{"formula": "Ga2AlAs3", "sg": "R3", "case": "Si substituting for Al (site 1 of 2), 1 in 8", "xc": "r²SCAN", "lattice constant a [Å]": 6.935, "lattice constant c [Å]": 19.75, "mean distance from the doped site to its 4 nearest neighbours [Å]": 2.402, "change in volume per atom [%]": 0.239}
{"formula": "HfZr2TiS8", "sg": "P1", "case": "substitutional bromine on the sulfur site (BrS) (site 8 of 8), 1/16 substitution", "xc": "optB88-vdW", "remark": "doubtful: it includes the strain energy of another functional's geometry", "substitution energy [eV]": 0.14}
{"formula": "Sr2MgAu", "sg": "P4/mmm", "case": "(110) surface, 16.1 Å film", "xc": "r2SCAN+SOC", "work function [eV]": 2.58}
{"formula": "Ni5Cu7", "sg": "C2/m", "case": "substitutional silver on the nickel site (AgNi) (next to 10 Cu and 2 Ni), 1/15 substitution", "xc": "r²SCAN", "lattice constant a [Å]": 10.64, "lattice constant b [Å]": 3.556, "lattice constant c [Å]": 7.905, "mean distance from the doped site to its 12 nearest neighbours [Å]": 2.569, "change in volume per atom [%]": 1.792}
{"formula": "LaRhPdSi2", "sg": "I-4m2", "case": "(100) surface, d_slab = 4.1 Å", "xc": "PBEsol", "theoretical band gap [eV]": 0.00}
{"formula": "Heusler MnCo2Sn", "case": "substitutional tungsten on the manganese site (WMn), 1/8 substitution", "xc": "PBEsol+DMFT", "largest lasting moment of a d shell in the paramagnet [μB]": 3.589, "largest instantaneous moment of a d shell [μB]": 3.732}
{"formula": "In4Ga2Se5S", "sg": "P3m1", "case": "neutral vacant indium site (VIn) (site 2 of 4), calculated in a cell of 36 atoms", "xc": "r2SCAN+D3(BJ)", "mean outward shift of the defect site's first shell of neighbours [Å]": -0.428, "largest shift of a host atom [Å]": 1.758}
{"formula": "ThTlAuSeS2", "sg": "Cmcm", "xc": "r²SCAN", "hole mass (harmonic mean over directions) [m_e]": 0.718, "median energy of the optical transitions [eV]": 4.763}
{"formula": "YSc2Te4", "case": "slab model of the (001) surface, film thickness ~13 Å, plane indexed on the ordered lattice, S replacing the outermost Te atoms", "xc": "HSE12s", "work function [eV]": 4.39}
{"formula": "In3BiTe4", "sg": "I4/mmm", "case": "neutral In-on-Te antisite (next to 2 Bi and 4 In), 32-atom cell, from the pure elements", "xc": "r²SCAN", "formation energy [eV]": 0.58}
{"formula": "Bi5S8", "sg": "F-43m", "xc": "HISS", "remark": "doubtful: the cell's symmetry or starting geometry may have kept it from a lower structure", "density of states within about 0.4 eV of the Fermi level [states/eV per atom]": 0.209}
{"formula": "Sc3SeS2", "sg": "Immm", "case": "(001) surface, d_slab = 11.1 Å", "xc": "SevenNet-0 (machine-learned potential)", "surface energy [J/m²]": 0.96}